According to GGA-PBE, Sb substituting for Ge in α-GeTe (R3m) (12.5% Sb) has a unit-cell parameter a of 4.249 angstrom, a lattice parameter c of 10.95 angstrom, a mean dopant-site bond length (CN = 3) of 3.058 angstrom and a volumetric strain based on volume per atom of 1.351 %.